DFT results

* ZnSrSi (space group P-6m2): r2SCAN cell volume per atom 23.9 Å³ per atom